crystal & space group & system & theory & remark & result \\
\hline
VFe2Ni & R-3m, No. 166 & - & GGA-PBE & - & largest local magnetic moment (spin contribution) 1.830 μB \\
MnFeNi2 & I-4m2, No. 119 & ε_biax = +1.2% in the (001) plane & GGA-PBEsol & not the ground state & calculated band gap 0.00 eV \\
millerite (NiS) & - & - & GGA-PBEsol & - & density of states within about 0.2 eV of the Fermi energy 0.516 states/eV per atom \\
WMoSe2Te2 & P-6m2, No. 187 & - & LDA & doubtful & electron effective mass 0.47 mₑ \\